DFT results

Task: estimate the hybrid DFT (HSE06) result for In3Al2As2NP2 (Cm).
Answer: ΔH_mix relative to In3Al2N3P2 (Cm) and In3Al2As3P2 (Cm) 6.634 meV atom⁻¹